First-principles data

Formula  Symmetry  Method  Remark  Mixing energy relative to LaIr₂ and LaCo₂ in the Fd-3m structure [meV/atom]
LaCoIr  Imma  HSE  doubtful: the cells may be in different spin or electronic states, so their differences needn't come from the stated change  181.2